{"compound": "O3PbZr", "space_group": "Imma", "method": "optB86b-vdW", "computed largest energy gap near the Fermi level [eV]": 2.149, "computed occupied-unoccupied gap [eV]": 2.149}
{"compound": "YAgSnTe3", "space_group": "P21/m", "method": "vdW-DF2", "hole conductivity effective mass (directional harmonic mean) [m0]": 0.414}
{"compound": "NbPSc(110)", "space_group": "Pnma", "system": "slab thickness = 9.4 Å", "method": "optPBE-vdW", "work function [eV]": 3.8}
{"compound": "Ge3Ti5", "space_group": "P63/mcm", "system": "Li_Ge defect, dopant: Li, 16.7%", "method": "HSE06", "density of states within about 0.4 eV of the Fermi energy [states/eV per atom]": 0.535}
{"compound": "Co2Fe2MnNi7", "space_group": "P4/mmm", "system": "Ga_Fe defect, 1 of 8 replaced", "method": "r2SCAN", "density of states within about 0.4 eV of the Fermi energy [states/eV per atom]": 0.624, "spin polarization near EF [%]": -52.03, "net μ_spin per cell [Bohr magnetons]": 67.83, "largest on-site spin moment [Bohr magnetons]": 3.625}
{"compound": "AsScSeY", "space_group": "R3m", "system": "V_Se^{0} defect, relative to the pure elements, supercell of 52 atoms", "method": "optB86b-vdW", "remark": "doubtful: it includes the strain energy of another functional's geometry", "defect formation energy [eV]": 4.6}
{"compound": "delafossite ScCuO2", "space_group": "R-3m", "system": "Mn substituting for Sc, 1 in 13", "method": "r²SCAN+rVV10", "net μ_spin per cell [Bohr magnetons]": 4, "largest on-site spin moment [Bohr magnetons]": 3.704}
{"compound": "ordered TiTa0.5Nb0.5Al5Hg", "space_group": "P4mm", "system": "pair in the middle configuration", "method": "r²SCAN+rVV10", "remark": "doubtful: it includes the strain energy of another functional's geometry", "defect pairing energy (negative when pairing is favourable) [eV]": -0.658}
{"compound": "K2TlBr3", "space_group": "Immm", "system": "(010) surface, 16.3 Å film", "method": "r2SCAN", "computed band gap Eg [eV]": 4.1}
{"compound": "YCuSe2", "space_group": "P3m1", "system": "(11-20) surface, 6.1 Å film", "method": "PET-OMat-S (machine-learned potential)", "surface energy σ [J/m2]": 0.6}
{"compound": "BaCu2Si(100)", "space_group": "Pmmn", "system": "slab thickness = 6.2 Å", "method": "r2SCAN", "computed band gap Eg [eV]": 0.0}
{"compound": "Ba2TiNbO6", "space_group": "Fm-3m", "system": "neutral Ti interstitial, 40-atom cell", "method": "PBEsol", "density of states within about 0.4 eV of the Fermi energy [states/eV per atom]": 0.249}